DFT results

IrNiGe$_{2}$Si$_{2}$ (space group R-3m, No. 166), neutral iridium vacancy (VIr), pure-element reservoirs, 24-atom supercell | r2SCAN | defect formation enthalpy ΔH$_{f}$ 1.90 eV
KNaTeBr$_{6}$ (space group P312, No. 149), neutral sodium self-interstitial (Na$_{i}$), pure-element reservoirs, 27-atom supercell | BLYP (remark: doubtful: it includes the strain energy of another functional's geometry) | defect formation enthalpy ΔH$_{f}$ -1.59 eV
ScNi2Au (space group P4/mmm), neutral Au-on-Sc antisite, 32-atom cell, from the pure elements | PET-OMat-S (machine-learned potential) | defect formation enthalpy ΔH$_{f}$ 2.15 eV
InBi (space group I4/m), neutral Bi vacancy, 24-atom cell, In-rich | r2SCAN | defect formation enthalpy ΔH$_{f}$ 0.59 eV
BaPdP (space group P2$_{1}$3, No. 198), neutral carbon at an interstitial site (C$_{i}$), pure-element reservoirs, 24-atom supercell | AM05 (remark: doubtful: it includes the strain energy of another functional's geometry) | defect formation enthalpy ΔH$_{f}$ 2.66 eV
Hf$_{3}$VO$_{8}$ (space group C2/m, No. 12), neutral oxygen vacancy (Vac$_{O}$) (site 3 of 3), pure-element reservoirs, 36-atom supercell | r2SCAN | defect formation enthalpy ΔH$_{f}$ 4.74 eV
GaAlSeS (space group P3m1), neutral S interstitial, 36-atom cell, from the pure elements | r²SCAN+D3(BJ)+SOC (remark: doubtful: it includes the strain energy of another functional's geometry) | defect formation enthalpy ΔH$_{f}$ 1.51 eV
MnFe$_{4}$Co (space group P3m1, No. 156), neutral manganese on the cobalt site (MnCo), pure-element reservoirs, 54-atom supercell | r2SCAN | defect formation enthalpy ΔH$_{f}$ -0.19 eV
Ti$_{2}$WTa$_{2}$C$_{5}$ (space group R3m, No. 160), neutral carbon vacancy (VC) (next to 3 Ti and 3 W), pure-element reservoirs, 40-atom supercell | PET-MAD-S 1.6 (machine-learned potential) | defect formation enthalpy ΔH$_{f}$ 0.10 eV
Pt2SSe (space group P-4m2), neutral Pt vacancy, 32-atom cell, from the pure elements | rev-vdW-DF2 | defect formation enthalpy ΔH$_{f}$ 1.14 eV
Sc$_{2}$PdGa$_{3}$ (space group P6$_{3}$/mmc, No. 194), neutral hydrogen at an interstitial site (H$_{i}$), pure-element reservoirs, 36-atom supercell | HSE06 (remark: doubtful: it includes the strain energy of another functional's geometry) | defect formation enthalpy ΔH$_{f}$ 0.34 eV
Ba3MgTaNbO9 (space group P3m1), neutral Ba vacancy (site 2 of 3), 30-atom cell, from the pure elements | r2SCAN | defect formation enthalpy ΔH$_{f}$ 9.88 eV
Cs$_{3}$K$_{2}$AuAs$_{2}$ (space group R-3m, No. 166), neutral argon at an interstitial site (Ar$_{i}$), pure-element reservoirs, 32-atom supercell | r2SCAN | defect formation enthalpy ΔH$_{f}$ 1.50 eV
MnCoGa$_{2}$ (space group P4/mmm, No. 123), neutral gallium vacancy (VGa), pure-element reservoirs, 32-atom supercell | SevenNet-l3i5 (machine-learned potential) | defect formation enthalpy ΔH$_{f}$ 1.73 eV
InAl3P3As (space group Cm), neutral In vacancy, 48-atom cell, from the pure elements | r2SCAN | defect formation enthalpy ΔH$_{f}$ 4.62 eV
La3Se2S (space group P-3m1), neutral Kr interstitial, 24-atom cell, from the pure elements | OFR2 (remark: doubtful: it includes the strain energy of another functional's geometry) | defect formation enthalpy ΔH$_{f}$ 5.27 eV